Task: estimate the PET-OMat-S+D3(BJ) (machine-learned potential) result for Cs₂HfCl₅I in I4mm, no. 107.
Answer: shear modulus (Hill average) 5.92 GPa, Young's modulus (Hill average) 15.18 GPa, elastic constant C11 20.55 GPa, elastic constant C12 6.21 GPa, elastic constant C13 9.18 GPa and elastic constant C33 15.04 GPa

Q: What does MACE-MPA-0 (machine-learned potential) give for Ba₄Al₃InSn₄H₄ in P3m1, no. 156?
A: The shear modulus (Hill average) is 26.05 GPa, the Young's modulus (Hill average) is 63.83 GPa, the elastic constant C11 is 88.53 GPa, the elastic constant C12 is 28.25 GPa, the elastic constant C13 is 22.26 GPa and the elastic constant C33 is 45.86 GPa.